Calculated properties

tetragonal V4TiZr in No. 119 by r²SCAN -> ε_2^inter(0.5 eV) 122, ε_2^inter(0.75 eV) 60, ε_2^inter(1 eV) 40, ε_2^inter(1.25 eV) 36, ε_2^inter(1.5 eV) 35, ε_2^inter(2 eV) 34